r2SCAN + T-matrix and Boltzmann transport run on diamond-cubic Ge, substitutional Ti atom (TiGe), neutral defects at 1e20 cm⁻³ (remark: this method missed its lab check) finished: mean phonon-defect scattering rate from the force-constant change alone (0.5 THz) = 0.11 ns⁻¹, mean phonon-defect scattering rate from the force-constant change alone (1 THz) = 2.1 ns⁻¹, mean phonon-defect scattering rate from the force-constant change alone (1.5 THz) = 21 ns⁻¹, mean phonon-defect scattering rate from the force-constant change alone (2 THz) = 140 ns⁻¹, mean phonon-defect scattering rate from the force-constant change alone (3 THz) = 68 ns⁻¹, mean phonon-defect scattering rate from the force-constant change alone (4 THz) = 11 ns⁻¹
rev-vdW-DF2 run on surface reaction CH3C(C)C_ads → CH3CC_ads + C_ads over Ir(111) (remark: not checked against measurements) finished: reaction energy (each species adsorbed separately) = 0.09 eV
PBE0-D3(BJ) run on the gas-phase reaction CrCl3 → CrCl2 + Cl finished: Cr-Cl distance to the leaving ligand in the reactant = 2.120 Å, total Wiberg-Mayer bond order to the leaving ligand = 0.90, relaxed force constant of the bond that breaks = 263 N/m, Bader charge on the leaving ligand in the reactant = -0.52 e, electronic dissociation energy to unrelaxed fragments = 304 kJ/mol
ωB97M-V/SMD//B3LYP-D4 run on aqueous cleavage of the Si-O bond of SiF3-OB(OH)3⁻ (a cluster model of borosilicate glass) by water, associative route in pure H₂O, 3 explicit waters in addition to the reactants (remark: this method missed its lab check; in ωB97M-V/SMD it lies below a neighboring minimum, so is no barrier from that side) finished: Gibbs energy of the second transition state relative to the separated reactants (H transfer, 25 °C) = 19.0 kJ/mol
r2SCAN-D4//ωB97X-D3(BJ) run on gas-phase reaction MoCl5 + cyclo[NHSiH2NHSiH2] → Mo(cyclo[NSiH2NHSiH2])Cl4 + HCl, second reactant: a molecular model of a silazane ring of two Si; surface modeled: silicon nitride (remark: not checked against measurements; a structure keeps a stray imaginary mode) finished: reaction enthalpy at 298 K = -37.8 kJ/mol
transition-state theory on r2SCAN+rVV10 run on bare Ru(0001) surface, H2 adsorbed on a full inhibitor layer of hexafluoroacetylacetone (enol) (bound by Hhfac → C5HO2F6* + ½ H2; 2.5 per nm²), 10 Pa gas pressure, 1.57 nm² cell (remark: this method missed its lab check on layers' densities and losses; the adsorbed molecule has a nearly broken bond) finished: log10 of the equilibrium fractional coverage by the intact molecule, ignoring reactions (250 °C) = -7.9
r2SCAN+rVV10//rev-vdW-DF2 run on reaction of adsorbed TiBr4 with adsorbed AlCl2 to give adsorbed AlBrCl2 and adsorbed TiBr3 on Al-terminated γ-TiAl(110) (remark: this method puts whole depositions too far uphill; the energy of spin polarization is rev-vdW-DF2's; the slab's lower magnetic state isn't used) finished: reaction energy (each species adsorbed separately) = 0.20 eV
PBE0-D3(BJ)/SMD//B3LYP-D4 run on aqueous reaction H15FSi10 (SMILES F[Si]12[SiH2][SiH]3[SiH2][SiH]([SiH2][SiH]([SiH2]3)[SiH2]1)[SiH2]2) + H2O2 → H15FOSi10 (SMILES F[Si]12O[SiH2][SiH]3[SiH2][SiH]([SiH2][SiH]([SiH2]3)[SiH2]1)[SiH2]2) + H2O, in pure water, 1 M undissociated molecules, continuum solvation only (remark: checked against only a few measurements) finished: Gibbs energy of reaction at 25 °C = -473.5 kJ/mol